Computed values

Compound; Symmetry; Method; Remark; Energy of formation [eV per atom]
TiW6 intermetallic; No. 148; r2SCAN meta-GGA; -; -0.1
barium tin sulfide (BaSnS3); No. 62; N12; doubtful: it includes the strain energy of another functional's geometry; -1.1